{"formula": "Ge dangling bond (backed by two O and one Ge) with Sb in place of the Ge near the interface of GeO2 on Ge(001) (model 2)", "case": "1.2 Å into the amorphous GeO2 from interface 1", "xc": "HISS", "remark": "one site in one model; not checked against measurements", "passivation reaction energy (negative if exothermic) exchanging atoms with rhombohedral Sb and Ge (Fermi level at mid-gap of Ge) [eV]": -0.21}